* tetragonal RuCoNiCu in I-4m2, (100) surface, 3.6-Å-thick slab: DFT (PBEsol) average nearest-neighbour interatomic distance 2.332 Å, geometric slab thickness excluding atomic radii 3.062 Å, minimum nearest-neighbour distance 2.264 Å
* TaAsP, (100) film, about 12 Å thick (on the ordered crystal's own axes), with Sb for the outermost As: DFT (PBEsol) average nearest-neighbour interatomic distance 2.560 Å, distance between the outermost atomic planes 10.71 Å, nearest-neighbor distance between a substituted site and the rest of the film 2.973 Å